Simulation summary

1. AgEu [Pnma, orthorhombic]: r2SCAN meta-GGA states at the Fermi level per eV per atom of its element (Eu 5d) 0.78, states at the Fermi level per eV per atom of its element (Eu 4f) 0.26, states at the Fermi level per eV per atom of its element (Ag 4d) 0.032
2. Pb<sub>2</sub>Sr<sub>3</sub>Ba [Pmc2<sub>1</sub>, orthorhombic]: r²SCAN shifted to the HSE06 gap refractive index at long wavelengths 4.03, electronic permittivity 16.2, refractive index at 589 nm 3.36, birefringence at long wavelengths 0.130, birefringence at 589 nm 0.528, onset of direct absorption at 1 per μm 0.51 eV
3. Bi<sub>2</sub>Pt<sub>5</sub> [C2/c, monoclinic]: r2SCAN meta-GGA calculated band gap with spin-orbit coupling 0.00 eV
4. Ag<sub>5</sub>TeO<sub>4</sub> [C2/m, monoclinic]: r2SCAN meta-GGA nearest neighbours (Te–O) 1.86 Å, nearest neighbours (Ag–O) 2.26 Å, nearest neighbours (Ag–Ag) 2.69 Å
5. Zn<sub>2</sub>NiNb [P4/mmm, tetragonal]: r2SCAN meta-GGA volume 13.7 Å³ per atom
6. CrFeCuO<sub>4</sub> [P4<sub>1</sub>22, tetragonal]: r²SCAN+U formation energy -1.66 eV per atom
7. Ag<sub>6</sub>CaBa<sub>2</sub> [P6/mmm, hexagonal]: r2SCAN meta-GGA interband ε2 (0.5 eV) 49, interband ε2 (0.75 eV) 29, interband ε2 (1 eV) 16, interband ε2 (1.25 eV) 19, interband ε2 (1.5 eV) 19, interband ε2 (2 eV) 12
8. C<sub>13</sub>H<sub>18</sub>BF<sub>4</sub>NO<sub>2</sub> [P2<sub>1</sub>, monoclinic]: r²SCAN+rVV10 electrons per atom (filled shells, C 2p) 2.8, band centre from the valence band top (filled shells, C 2p) -4.23 eV, electrons per atom (filled shells, H 1s) 0.6, band centre from the valence band top (filled shells, H 1s) -5.10 eV, electrons per atom (filled shells, B 2p) 0.8, band centre from the valence band top (filled shells, B 2p) -6.61 eV